Calculated properties

B3LYP gives Pb4HgZnTe6 (P3m1) (remark: without LO-TO splitting) a highest-frequency Γ mode without LO–TO splitting of 141 cm^-1.